Ca2Cu3ZnGa4 [P-4m2], neutral zinc-on-gallium antisite (Zn_Ga) (site 1 of 3), 30-site supercell by BEEF-vdW -> mean density of states in a window of roughly ±0.4 eV centred on E_F 0.417 states/eV per atom
Ta2FeIr2NiZn2 [P-4m2] by DFT-r2SCAN -> mean density of states in a window of roughly ±0.4 eV centred on E_F 0.435 states/eV per atom
Cd6SSe5 [P31m], (10-10) surface, 6.4 Å film by DFT-r2SCAN -> surface energy σ 0.4 J m⁻²
YB2C2 [I4/mcm], tantalum substitutional on yttrium (Ta_Y), 1 of 8 replaced by optB88-vdW (remark: doubtful: it includes the strain energy of another functional's geometry) -> substitutional energy 3.9 eV